Computed values

cubic Y2O3, yttrium-site nickel, charge -2, spin 1/2, on the Y site with 6 O at a mean 2.28 Å, about C1 symmetry, nucleus: Ni with 3 O at 2.01 to 2.06 Å, part of the defect and with the most spin | PBEsol on HSE06 geometries (remark: not checked against measurements) | ⁶¹Ni quadrupole coupling constant: 30.9 MHz
diamond cubic Si (Fd-3m), nickel interstitial defect adjacent to substitutional gallium, charge 0, spin 1/2, about Cs symmetry, nucleus: Ni with 5 Si at 2.31 to 2.36 Å and 1 Ga at 2.37 Å, part of the defect and with the most spin | HSE (remark: not checked against measurements) | ⁶¹Ni quadrupole coupling constant: -23.0 MHz | asymmetry parameter η: 0.19
alpha-Al2O3 (R-3c), nickel interstitial defect, charge +2, spin 1, about S6 symmetry, nucleus: Ni with 6 O at 1.97 Å and 2 Al at 2.24 Å, part of the defect and with the most spin | r2SCAN on HSE06 geometries (remark: not checked against measurements) | ⁶¹Ni quadrupole coupling constant: 1.71 MHz
diamond (C), substitutional nickel, charge +1, spin 1/2, about C2v symmetry, nucleus: Ni with 4 C at 1.75 to 1.78 Å, part of the defect and with the most spin | PBEsol on HSE06 geometries (remark: not checked against measurements) | ⁶¹Ni quadrupole coupling constant: -59.5 MHz